Computed values

a regular O atom near the interface of HfO2/SiO2 on Si(001), 1.3 Å into the amorphous SiO2 from interface 1, the upper (001) face of Si against SiO2, total charge +1, reaction: H in a bond of the channel → H on the interface's O / r2SCAN + transition-state theory with a kT/h prefactor (remark: one path at one site in one model; not checked against measurements) / log10 of the zero-point-corrected reverse rate per second (at 125 °C): -1.7 / log10 of the zero-point-corrected reverse rate per second (at 400 °C): 4.5
near-interface N dangling bond with three Ga back bonds for SiO<sub>2</sub> on polar-oriented GaN, 0.8 Å into the GaN from interface 2, the N face, (000-1), of GaN against SiO2, total charge 0, reaction: N• + H2 → N-H + H / RPBE + transition-state theory with a kT/h prefactor (remark: one path at one site in one model; no saddle lies above both ends; not checked against measurements) / log10 of the zero-point-corrected reverse rate per second (at 125 °C): 6.5 / log10 of the zero-point-corrected reverse rate per second (at 400 °C): 9.4
near-interface Si dangling-bond defect (two Ge neighbors, one O neighbor) in HfO<sub>2</sub>/SiO<sub>2</sub>/strained Si<sub>0.75</sub>Ge<sub>0.25</sub>(001) (lattice-matched in plane to Si), 0.4 Å into the Si0.75Ge0.25 from interface 4, the lower (001) face of Si0.75Ge0.25 against SiO2, total charge 0, reaction: Si-H + HF → Si-F + H2 / r2SCAN+rVV10 + transition-state theory with a kT/h prefactor (remark: one path at one site in one model; the products have a lower arrangement; not checked against measurements) / log10 of the zero-point-corrected reverse rate per second (at 125 °C): -18.4 / log10 of the zero-point-corrected reverse rate per second (at 400 °C): -5.4
N DB with two Si back bonds near the Si<sub>3</sub>N<sub>4</sub>/(001) Si interface, 0.0 Å into the Si from interface 2, total charge +1, reaction: among the atoms of N-H + H in a bond of the channel, a step that breaks Si-H and Si-H and forms Si-Si and N-H / HISS + transition-state theory with a kT/h prefactor (remark: one path at one site in one model; a more direct path may be much lower; the same calculation in HSE06 missed its lab check) / log10 of the zero-point-corrected reverse rate per second (at 125 °C): -16.8 / log10 of the zero-point-corrected reverse rate per second (at 400 °C): -4.4
Si DB with three O nearest neighbours near the Si(001)/SiO<sub>2</sub> interface (model #4), 3.3 Å into the amorphous SiO2 from interface 1, total charge 0, reaction: Si• + H2 → Si-H + H / HSE06 + transition-state theory with a kT/h prefactor (remark: one path at one site in one model; the products have a lower arrangement; this method missed its lab check) / log10 of the zero-point-corrected reverse rate per second (at 125 °C): 10.4 / log10 of the zero-point-corrected reverse rate per second (at 400 °C): 11.7
near-interfacial V_O in an amorphous Al<sub>2</sub>O<sub>3</sub>/In<sub>3</sub>GaZn<sub>2</sub>O<sub>8</sub> bilayer, both layers amorphous, 2.2 Å into the amorphous Al2O3 from interface 1, total charge +2, reaction: H in the O vacancy + H on a nearby anion → the vacancy + H2 / HSE06 + transition-state theory with a kT/h prefactor (remark: one path at one site in one model; not checked against measurements) / log10 of the zero-point-corrected reverse rate per second (at 125 °C): 10.7 / log10 of the zero-point-corrected reverse rate per second (at 400 °C): 11.8
N dangling bond (backed by two Si and one Al) near the interface of Si<sub>3</sub>N<sub>4</sub> on the polar faces of Al<sub>0.25</sub>Ga<sub>0.75</sub>N, 1.2 Å into the amorphous Si3N4 from interface 1, the metal face, (0001), of Al0.25Ga0.75N against Si3N4, total charge 0, reaction: N• + H2 → N-H + H / RPBE + transition-state theory with a kT/h prefactor (remark: one path at one site in one model; the released atom ends up bonded, not free; an end point may not be fully relaxed; not checked against measurements) / log10 of the zero-point-corrected reverse rate per second (at 125 °C): 8.1 / log10 of the zero-point-corrected reverse rate per second (at 400 °C): 10.3
normal O site near the interface of an amorphous Al<sub>2</sub>O<sub>3</sub> film on amorphous InGa<sub>3</sub>Zn<sub>2</sub>O<sub>8</sub>, 3.9 Å into the amorphous InGa3Zn2O8 from interface 2, total charge +1, reaction: O-H → H on another O, sought towards the channel's middle / HISS + transition-state theory with a kT/h prefactor (remark: one path at one site in one model; not checked against measurements) / log10 of the zero-point-corrected reverse rate per second (at 125 °C): 1.4 / log10 of the zero-point-corrected reverse rate per second (at 400 °C): 6.4
model 2 of the a-SiO<sub>2</sub>/a-InGaZnO<sub>4</sub> interface with a nearby oxygen vacancy, 1.8 Å into the amorphous SiO2 from interface 1, total charge 0, reaction: Si-Si + a free H atom → Si• + H-Si, or a bridge of H / LC-ωPBE + transition-state theory with a kT/h prefactor (remark: one path at one site in one model; may include a change elsewhere in the stack; not checked against measurements) / log10 of the zero-point-corrected reverse rate per second (at 125 °C): -18.3 / log10 of the zero-point-corrected reverse rate per second (at 400 °C): -5.3
near-interface Si dangling bond (back bonds: 2 Si, 1 O) in HfO<sub>2</sub> on Si(001), 0.4 Å into the Si from interface 1, the upper (001) face of Si against HfO2, total charge 0, reaction: Si• + HF → Si-F + H / r2SCAN + transition-state theory with a kT/h prefactor (remark: one path at one site in one model; the released atom ends up bonded, not free; an end point may not be fully relaxed; more than one step, with one saddle converged; not checked against measurements) / log10 of the zero-point-corrected reverse rate per second (at 125 °C): -5.0 / log10 of the zero-point-corrected reverse rate per second (at 400 °C): 2.6
Si-centred dangling bond with mixed Si₂O back-bonding near SiO<sub>2</sub> on Si-strained Si<sub>0.75</sub>Ge<sub>0.25</sub>(001), 0.7 Å into the Si0.75Ge0.25 from interface 2, total charge 0, reaction: Si• + H2O → Si-OH + H / RPBE + transition-state theory with a kT/h prefactor (remark: one path at one site in one model; the released atom ends up bonded, not free; not checked against measurements) / log10 of the zero-point-corrected reverse rate per second (at 125 °C): -1.5 / log10 of the zero-point-corrected reverse rate per second (at 400 °C): 4.6
a regular Zn-O bond near the interface of amorphous HfO2 on amorphous InGa3Zn2O8, 0.2 Å into the amorphous InGa3Zn2O8 from interface 2, total charge 0, reaction: Zn-O + H2 → Zn-H + H-O / HISS + transition-state theory with a kT/h prefactor (remark: one path at one site in one model; not checked against measurements) / log10 of the zero-point-corrected reverse rate per second (at 125 °C): 3.5 / log10 of the zero-point-corrected reverse rate per second (at 400 °C): 7.6
a regular Zn-O bond near the interface of amorphous HfO2 on amorphous InGaZn4O7, 0.2 Å into the amorphous HfO2 from interface 1, total charge 0, reaction: Zn-O + H2 → Zn-H + H-O / HISS + transition-state theory with a kT/h prefactor (remark: one path at one site in one model; an end point may not be fully relaxed; not checked against measurements) / log10 of the zero-point-corrected reverse rate per second (at 125 °C): 0.8 / log10 of the zero-point-corrected reverse rate per second (at 400 °C): 6.0
threefold-coordinated Si atom with one dangling bond and three N neighbours, near the interface between Si<sub>3</sub>N<sub>4</sub> and the polar faces of GaN, 5.1 Å into the amorphous Si3N4 from interface 2, the N face, (000-1), of GaN against Si3N4, total charge 0, reaction: Si• + HF → Si-F + H / RPBE + transition-state theory with a kT/h prefactor (remark: one path at one site in one model; a higher saddle may be missing; more than one step, with one saddle converged; not checked against measurements) / log10 of the zero-point-corrected reverse rate per second (at 125 °C): 8.6 / log10 of the zero-point-corrected reverse rate per second (at 400 °C): 10.6
dangling-bond center P2O≡In• near the interface between Al<sub>2</sub>O<sub>3</sub> and an In-terminated InP(001) substrate, 0.4 Å into the InP from interface 2, the lower cation-terminated (001) face of InP against Al2O3, total charge 0, reaction: In• + H2O → In-OH + H / LC-ωPBE + transition-state theory with a kT/h prefactor (remark: one path at one site in one model; the released atom ends up bonded, not free; the products have a lower arrangement; not checked against measurements) / log10 of the zero-point-corrected reverse rate per second (at 125 °C): 7.1 / log10 of the zero-point-corrected reverse rate per second (at 400 °C): 9.7
near-interface Ge dangling bond (back bonds: 2 Ge, 1 O) in Al<sub>2</sub>O<sub>3</sub> on Ge(001), 0.3 Å into the Ge from interface 2, the lower (001) face of Ge against Al2O3, total charge 0, reaction: Ge• + H2 → Ge-H + H / r2SCAN + transition-state theory with a kT/h prefactor (remark: one path at one site in one model; the released atom ends up bonded, not free; an end point may not be fully relaxed; more than one step, with one saddle converged; not checked against measurements) / log10 of the zero-point-corrected reverse rate per second (at 125 °C): 5.7 / log10 of the zero-point-corrected reverse rate per second (at 400 °C): 8.9